Simulation summary

crystal & case & method & remark & NQCC C_Q for ¹⁷O [MHz] \\
\hline
amorphous InGaZnO4 (cooled at 3 K/ps) & O atom (bonded to 1 Ga and 2 Zn; 1.89 Å from the defect) at an O vacancy (charge +2; the missing O was bonded to 2 Ga and 1 Zn; nearest metals Ga at 1.9 Å, Zn at 1.9 Å, Ga at 2.0 Å, Zn at 3.2 Å and Zn at 3.3 Å) & HSE06 on r²SCAN geometries & such values missed their lab check; a learned potential made the glass; the sign means little, as η is near 1 & 5.03 \\